Simulation summary

Compound  Symmetry  Method  Unit-cell edge length a [Å]  Unit cell dimension c [Å]  Density ρ [g/cc]  Mean NN distance [Å]
LiZn2AlO4  I-42m  r2SCAN  4.484  8.698  4.342  1.849